Within DFT-HSE06, an O–Sc defect pair (O_N–Sc_Al) in aluminum nitride (remark: shallow levels aren't counted) is found to have a highest stable charge state q_max of 1 e and a lowest stable net charge of -1 e.
An Al–B defect pair (Al_Si–B_Si) in 3C-silicon carbide (F-43m) was studied in DFT-HSE06 (remark: shallow levels aren't counted), where its highest stable charge state q_max equals 0 e and its lowest stable net charge equals -2 e.
A Zr–vacancy defect pair (Zr_Hf–V_Hf) in m-hafnia was studied in DFT-HSE06 (remark: the host may rearrange around Zr_Hf–v_Hf(+1); a lower state of Zr_Hf–v_Hf(+1) may be missing; shallow levels aren't counted), where its highest stable charge state q_max equals 1 e.
Within DFT-HSE06, B on Ga's site in wurtzite GaN (P63mc) (remark: shallow levels aren't counted) is found to have a highest stable charge state q_max of 1 e and a lowest stable net charge of 0 e.
Within DFT-HSE06, a Ca–F defect pair (Ca_Zr–F_O) in m-zirconium dioxide (remark: the host may rearrange around Ca_Zr–F_O(+1); shallow levels aren't counted) is found to have a highest stable charge state q_max of 1 e.
A Hf–vacancy defect pair (Hf_Al–V_Al) in theta-aluminum oxide was studied in DFT-HSE06 (remark: shallow levels aren't counted), where its highest stable charge state q_max equals 1 e and its lowest stable net charge equals -2 e.
In on Ga's site next to a vacancy of O in β-Ga2O3 (C2/m) was studied in DFT-HSE06 (remark: shallow levels aren't counted), where its highest stable charge state q_max equals 2 e and its lowest stable net charge equals 0 e.
A Be–H defect pair (Be_B–H_i) in h-boron nitride was studied in DFT-HSE06 (remark: shallow levels aren't counted), where its highest stable charge state q_max equals 0 e and its lowest stable net charge equals -2 e.
Within DFT-HSE06, As on Ga's site next to C on As's site in zinc-blende GaAs (F-43m) (remark: shallow levels aren't counted) is found to have a highest stable charge state q_max of 1 e and a lowest stable net charge of -1 e.